Simulation summary

| formula | case | theory | remark | ΔE_ads for the molecularly adsorbed state (negative = stable) [eV] |
|---|---|---|---|---|
| OH-terminated amorphous SiO2 (4.1 OH nm⁻²) | HfCl4 adsorbed on a full inhibitor layer of tris(dimethylamino)(methyl)silane (bound by SiMe(NMe2)3 + H* → SiC5H15N2* + C2H7N; 1.4 per nm²), lateral cell area: 1.45 nm² | rev-vdW-DF2//r2SCAN+rVV10 | not checked against measurements; one patch of a glass that a learned potential made; the slab has a lower form | -0.62 |
| bare tungsten(110) | bis(cyclopentadienyl)dimethylhafnium adsorbed on a full inhibitor layer of bis(dimethylamino)dimethylsilane (bound by SiMe2(NMe2)2 → SiC4H12N* + C2H6N*; 1.3 per nm²), lateral cell area: 1.48 nm² | rev-vdW-DF2//r2SCAN+rVV10 | not checked against measurements | -0.64 |
| a-Si3N4 with 4.3 NH2/nm² and 4.3 NH/nm² | bis(cyclopentadienyl)dihydridomolybdenum adsorbed on a full inhibitor layer of acetylacetone (enol) (bound by Hacac + NH2* → C5H7O2* + NH3; 3.4 per nm²), less one molecule per cell,, lateral cell area: 1.16 nm² | HSE06-D3(BJ)//r2SCAN+rVV10 | not checked against measurements; one patch of a glass that a learned potential made; the slab has a lower form | -0.77 |
| bare ruthenium(0001) | tetrakis(tert-butoxo)hafnium adsorbed on a full inhibitor layer of ethanol (bound by EtOH → C2H5O* + ½ H2; 5.7 per nm²), lateral cell area: 1.57 nm² | rev-vdW-DF2//r2SCAN+rVV10 | not checked against measurements | -0.73 |
| OH-terminated amorphous HfO2 (6.7 OH nm⁻²) | H2O adsorbed on a full inhibitor layer of ethanol (bound by EtOH + OH* → C2H5O* + H2O; 5.9 per nm²), lateral cell area: 1.19 nm² | optB88-vdW//r2SCAN+rVV10 | r2SCAN+rVV10 missed its lab check on layers' densities and losses; one patch of a glass that a learned potential made; the reference surface relaxed to a lower form | -1.06 |